## H$_{2}$O on η2-CuAl(001), Al/Cu termination, axes chosen so that b < c < a
detailed balance with unit sticking on optB88-vdW//rev-vdW-DF2 results
remark: the same calculation in rev-vdW-DF2 missed its lab check on binding energies
log₁₀ of the desorption rate coefficient in s⁻¹ at 200 °C: 8.1
log₁₀ of the desorption rate coefficient in s⁻¹ at 300 °C: 9.3
log₁₀ of the desorption rate coefficient in s⁻¹ at 400 °C: 10.2

## CH3CH(CH3)NCHCHNC(CH2)CH3 adsorbed on Al-terminated NiAl(100)
detailed balance with unit sticking on RPBE//rev-vdW-DF2 results
remark: the same calculation in rev-vdW-DF2 missed its lab check on binding energies
log₁₀ of the desorption rate coefficient in s⁻¹ at 200 °C: -8.3
log₁₀ of the desorption rate coefficient in s⁻¹ at 300 °C: -3.1
log₁₀ of the desorption rate coefficient in s⁻¹ at 400 °C: 0.5

## SiF3CH3 adsorbed on Pt(111)
detailed balance with unit sticking on rev-vdW-DF2 results
remark: this method missed its lab check on binding energies
log₁₀ of the desorption rate coefficient in s⁻¹ at 200 °C: 12.7
log₁₀ of the desorption rate coefficient in s⁻¹ at 300 °C: 13.1
log₁₀ of the desorption rate coefficient in s⁻¹ at 400 °C: 13.3

## CH3F adsorbed on Al-terminated Ni2Al3(10-11)
detailed balance with unit sticking on optB88-vdW//rev-vdW-DF2 results
remark: the same calculation in rev-vdW-DF2 missed its lab check on binding energies
log₁₀ of the desorption rate coefficient in s⁻¹ at 200 °C: 11.0
log₁₀ of the desorption rate coefficient in s⁻¹ at 300 °C: 11.5
log₁₀ of the desorption rate coefficient in s⁻¹ at 400 °C: 11.8

## NH3 adsorbed on Rh(100)
detailed balance with unit sticking on RPBE//rev-vdW-DF2 results
remark: the same calculation in rev-vdW-DF2 missed its lab check on binding energies
log₁₀ of the desorption rate coefficient in s⁻¹ at 200 °C: 9.1
log₁₀ of the desorption rate coefficient in s⁻¹ at 300 °C: 10.1
log₁₀ of the desorption rate coefficient in s⁻¹ at 400 °C: 10.7

## adsorbed CH$_{3}$CH$_{2}$CH$_{3}$ on Ir(100)
detailed balance with unit sticking on r2SCAN+rVV10//rev-vdW-DF2 results
remark: the same calculation in rev-vdW-DF2 missed its lab check on binding energies
log₁₀ of the desorption rate coefficient in s⁻¹ at 200 °C: 9.3
log₁₀ of the desorption rate coefficient in s⁻¹ at 300 °C: 10.2
log₁₀ of the desorption rate coefficient in s⁻¹ at 400 °C: 10.9

## W((CH3)3CN)2(N(CH3)2)2 adsorbed on Si-terminated tetragonal WSi2(112)
detailed balance with unit sticking on r2SCAN+rVV10//rev-vdW-DF2 results
remark: the same calculation in rev-vdW-DF2 missed its lab check on binding energies
log₁₀ of the desorption rate coefficient in s⁻¹ at 200 °C: -14.0
log₁₀ of the desorption rate coefficient in s⁻¹ at 300 °C: -7.5
log₁₀ of the desorption rate coefficient in s⁻¹ at 400 °C: -3.0

## Al(C$_{2}$H$_{5}$)$_{2}$(2,4-pentanedionate) on RuAl(110) with Al/Ru termination, acac: acetylacetonate
detailed balance with unit sticking on r2SCAN+rVV10//rev-vdW-DF2 results
remark: the same calculation in rev-vdW-DF2 missed its lab check on binding energies; the slab's lower magnetic state isn't used
log₁₀ of the desorption rate coefficient in s⁻¹ at 200 °C: -8.9
log₁₀ of the desorption rate coefficient in s⁻¹ at 300 °C: -3.6
log₁₀ of the desorption rate coefficient in s⁻¹ at 400 °C: 0.0

## adsorbed CH$_{3}$C(CH$_{2}$)CH$_{3}$ on Hf/N-terminated HfN(100)
detailed balance with unit sticking on optB88-vdW//rev-vdW-DF2 results
remark: the same calculation in rev-vdW-DF2 missed its lab check on binding energies
log₁₀ of the desorption rate coefficient in s⁻¹ at 200 °C: 5.1
log₁₀ of the desorption rate coefficient in s⁻¹ at 300 °C: 7.2
log₁₀ of the desorption rate coefficient in s⁻¹ at 400 °C: 8.6

## AlI3 adsorbed on Al/Cu-terminated θ-CuAl2(101)
detailed balance with unit sticking on RPBE//rev-vdW-DF2 results
remark: the same calculation in rev-vdW-DF2 missed its lab check on binding energies
log₁₀ of the desorption rate coefficient in s⁻¹ at 200 °C: 7.9
log₁₀ of the desorption rate coefficient in s⁻¹ at 300 °C: 9.4
log₁₀ of the desorption rate coefficient in s⁻¹ at 400 °C: 10.4

## Al(N(CH3)2)2(CH3O) adsorbed on Al-terminated D023-ZrAl3(110)
detailed balance with unit sticking on optB88-vdW//rev-vdW-DF2 results
remark: the same calculation in rev-vdW-DF2 missed its lab check on binding energies
log₁₀ of the desorption rate coefficient in s⁻¹ at 200 °C: -14.6
log₁₀ of the desorption rate coefficient in s⁻¹ at 300 °C: -8.4
log₁₀ of the desorption rate coefficient in s⁻¹ at 400 °C: -4.0

## adsorbed CH$_{3}$F on Si–Ti-terminated C54-TiSi$_{2}$(131) (lattice constants ordered a < b < c)
detailed balance with unit sticking on r2SCAN+rVV10//rev-vdW-DF2 results
remark: the same calculation in rev-vdW-DF2 missed its lab check on binding energies
log₁₀ of the desorption rate coefficient in s⁻¹ at 200 °C: 6.0
log₁₀ of the desorption rate coefficient in s⁻¹ at 300 °C: 7.5
log₁₀ of the desorption rate coefficient in s⁻¹ at 400 °C: 8.5